Task: estimate the PBE+D3(BJ) result for a two-dimensional crystal of NiCrO4 (nickel chromium oxide) in No. 12 (thickness 1 layer).
Answer: calculated band gap 0.0 eV